{"compound": "MnCa2O3", "space_group": "Immm, no. 71", "method": "PBEsol+SOC", "net magnetic moment μ [μB/atom]": 0.00}
{"compound": "Pt2MnSb", "space_group": "I4/mmm, no. 139", "method": "optB86b-vdW+SOC", "net magnetic moment μ [μB/atom]": 0.96}
{"compound": "CoCaSb2", "space_group": "P4/nmm, no. 129", "system": "at 2 GPa", "method": "r2SCAN meta-GGA", "net magnetic moment μ [μB/atom]": 0.22}
{"compound": "Mn2GeBr6", "space_group": "P-31m", "system": "P-31m order with 67% unlike pairs", "method": "r2SCAN meta-GGA", "net magnetic moment μ [μB/atom]": 1.11}
{"compound": "VAlSe4", "space_group": "P2/m, no. 10", "method": "v2-sregTM", "net magnetic moment μ [μB/atom]": 0.07}
{"compound": "Gadox (GOS)", "system": "+2.25% biaxial strain in the (11-20) plane, other dimensions held", "method": "HSE03", "net magnetic moment μ [μB/atom]": 2.80}
{"compound": "IrFe4Ti", "space_group": "F-43m, no. 216", "system": "-1.2% uniaxial strain along [001]", "method": "GGA-PBEsol", "net magnetic moment μ [μB/atom]": 1.12}
{"compound": "GaNiFeTi", "space_group": "F-43m, no. 216", "method": "PBEsol+SOC", "remark": "not the ground state; doubtful", "net magnetic moment μ [μB/atom]": 0.20}
{"compound": "Ru4Ag3InCo2", "space_group": "Amm2, no. 38", "system": "on the lattice of Co2InAg3Cu4", "method": "GGA-PBEsol", "net magnetic moment μ [μB/atom]": 0.11}
{"compound": "Pd5VTe", "space_group": "P4/mmm, no. 123", "system": "+0.75% uniaxial strain along [001]", "method": "GGA-PBEsol", "net magnetic moment μ [μB/atom]": 0.00}
{"compound": "Ba2RuCoO6", "space_group": "Fm-3m", "method": "MVS", "net magnetic moment μ [μB/atom]": 0.69}
{"compound": "Zn12Cr", "space_group": "Im-3, no. 204", "system": "on the lattice of CrAl12", "method": "GGA-PBEsol", "net magnetic moment μ [μB/atom]": 0.22}